DFT-PBEsol run on YRu2GeSi (I4mm), +3% biaxial strain in the (001) plane, other dimensions held finished: theoretical band gap = 0.00 eV
SevenNet-0 (machine-learned potential) run on NbMo2Si6 (C222), +2% biaxial strain in the (001) plane, other dimensions held finished: energy relative to the unstrained cell = 12.53 meV/atom, mean in-plane stress, positive in tension = 6.776 GPa
rVV10 run on HfZrSe₃Te (P3m1) finished: density of states within about 0.2 eV of the Fermi level = 0.200 states/eV per atom
DFT-HSE06 run on Mg₈SeSTe₆ (Pm) (remark: without LO-TO splitting) finished: top optical phonon = 313 cm-1